At the MACE-MPA-0 (machine-learned potential) level, ordered AlAs$_{0.5}$Sb$_{0.5}$ (I$\bar{4}$2d) shows a B$_0$ of 61 GPa.